trigonal Zr27O49 (P3m1, no. 156), -0.8% biaxial strain in the (11-20) plane / DFT (r2SCAN) / computed VBM–CBM gap: 0.16 eV
orthorhombic Ca2SnO4 (Pbam, no. 55) / hybrid DFT (HSE06) / computed VBM–CBM gap: 4.53 eV; vs measured: band gap 5.05 eV
monoclinic Ag3InP2O8 (C2/m, no. 12), -1.5% biaxial strain in the (001) plane / DSH / computed VBM–CBM gap: 4.42 eV
monoclinic ScSeF (C2/m, no. 12), on the lattice of InSeF / r²SCAN+D3(BJ) / computed VBM–CBM gap: 2.28 eV
C4N5S3 (P-1), at 1.5 GPa / HSE06+D3(BJ) / computed VBM–CBM gap: 0.00 eV
hexagonal VNiSi (P-62m, no. 189) / rSCAN (remark: not the ground state) / computed VBM–CBM gap: 0.00 eV
Hf2V2CN3 (Cmmm) / DFT-LDA / computed VBM–CBM gap: 0.00 eV
chalcopyrite CdGeP2 (I-42d) / M06-SX / computed VBM–CBM gap: 1.83 eV; vs measured: band gap 1.72 eV (chalcopyrite)